Computed values

Compound  Case  Theory  Remark  Result
V_O in Mo(110)/a-Al2O3/Mo(110)  distance to the outermost electrode plane 5.7 Å, interface 2, in am-Al2O3, coordination 2 Al, sheet density 8.9×10¹³ cm⁻²  LAK  one site in one model; unstable Bader basins  number of Bader electrons that the electrode gains from the defect 0.02
O vacancy in a stack of orthorhombic Hf0.5Zr0.5O2 between TiN(111) electrodes  1.4 Å from the outermost atomic plane of the electrode at interface 2, coordinated by 2 Hf and 3 Ti, 6.3×10¹³ cm⁻²  r2SCAN  one site in one model  number of Bader electrons that the electrode gains from the defect 0.71; shortest distance across the vacancy, Hf-Ti 3.02 Å
O vacancy in a TiN(001)/monoclinic HfO2(010)/TiN(001) stack  2.0 Å from the outermost atomic plane of the electrode at interface 1, coordinated by 3 Hf and 1 Ti, 9.4×10¹³ cm⁻²  HSE06  one site in one model  number of Bader electrons that the electrode gains from the defect 0.26
O vacancy in an a-HfO2 stack contacted on both sides by TaN(001) electrodes  2.1 Å from the outermost atomic plane of the electrode at interface 1, coordinated by 3 Hf and 1 Ta, 8.0×10¹³ cm⁻²  PBEsol  one site in one model  number of Bader electrons that the electrode gains from the defect 0.40